Calculated properties

* NaCo3O6 [Cm]: r²SCAN+rVV10 maximum on-site magnetic moment 0.78 μB, volume magnetization μ$_{0M}$ 0.00 T, E(lowest non-FM order) − E(FM) -13 meV per magnetic atom
* LaRh3 [R-3m]: DFT (PBE) net magnetization 0.00 μ_B/atom
* K$_2$SbAs$_3$Te$_2$ [#2]: r²SCAN+rVV10 decomposition energy (negative if stable) 30 meV per atom
* magnesium cobalt manganese oxide (Mg$_2$CoMn$_3$O$_6$) [#12]: r²SCAN+U net magnetization 0.00 μ_B/atom
* SrPd2AuZn2 [Cmmm]: r2SCAN meta-GGA ΔE$_f$ -0.63 eV atom⁻¹
* K$_2$Pt$_4$Zn$_3$ intermetallic [#72]: r2SCAN meta-GGA net magnetization 0.00 μ_B/atom
* La$_2$IrAu intermetallic [#11]: r2SCAN meta-GGA volume per atom 26.1 A^3/atom
* Cl$_4$O$_3$ [#2]: r²SCAN+D4 mass density 2.12 g/cm³, decomposition energy (negative if stable) 168 meV per atom